crystal; symmetry; system; functional; remark; principal ²⁷Al hyperfine coupling of smallest magnitude [MHz]; intermediate-magnitude principal value of the ²⁷Al hyperfine tensor [MHz]; largest-magnitude principal value of the ²⁷Al hyperfine tensor [MHz]
α-Al₂O₃; R3̄c, #167; interstitial Rh, charge +1, spin 1, about S6 symmetry, nucleus: Al with 6 O at 1.83 to 1.98 Å, 3.7 Å from the atom with the most spin, mean of 6 alike; HSE06; the isotropic part lacks core polarization; 2.40; 2.65; 4.20
2H-AlN; -; Sc on the Al site complexed with Y on the Al site, charge -1, spin 1/2, about C1 symmetry, nucleus: Al with 4 N at 1.87 to 1.90 Å, 5.31 Å from the atom with the most spin; HSE06; the isotropic part lacks core polarization; 23.1; 23.1; 26.4